First-principles data

| Compound | Symmetry | System | Method | Result |
|---|---|---|---|---|
| SnKAs | R3m, rhombohedral | - | MACE-MPA-0 (machine-learned potential) | Voigt–Reuss–Hill shear modulus 15.85 GPa; Hill Young's modulus EH 39.46 GPa; elastic stiffness c11 51.96 GPa; elastic stiffness c12 15.20 GPa; elastic stiffness c13 12.80 GPa; elastic stiffness c33 46.74 GPa |
| AgLiY2Sr2Se6 | Amm2, orthorhombic | - | DFT (PBEsol) | volume per atom 24.4 Å^3/atom |
| CaSrSb | I4/mmm, tetragonal | - | r2SCAN meta-GGA | lattice constant a 4.892 Å; cell length c 17.34 Å; crystal density 3.992 g cm⁻³; mean nearest-neighbour distance 3.351 Å; shortest bond length from Ca to its first coordination sphere 3.335 Å; longest center-to-vertex distance in the Ca coordination polyhedron 3.887 Å |
| AgMgAsS4 | I-4 | - | BEEF-vdW | volume per atom 23.7 Å^3/atom |
| AlGe2Sb | I-42d, tetragonal | - | r2SCAN meta-GGA | directionally averaged hole effective mass (harmonic mean) 0.089 m₀ |
| PtRu2Nb | P4/mmm, tetragonal | +3.38% shear strain between [100] and [001] | r2SCAN meta-GGA | mean nearest-neighbour distance 2.699 Å; shortest bond length from Ru to its first coordination sphere 2.699 Å; longest center-to-vertex distance in the Ru coordination polyhedron 2.792 Å |
| Zn2AgZr3 | P4/mmm, tetragonal | -0.8% biaxial strain in the (001) plane | r2SCAN meta-GGA | DOS within ~0.2 eV of EF 0.576 states/eV per atom; E_strain 0.515 meV per atom; average in-plane normal stress (+ tensile, − compressive) -0.566 GPa |
| ordered In0.625Al0.375P | Cm, monoclinic | - | GFN1-xTB (tight binding) | θD from the mean sound velocity 314.0 K |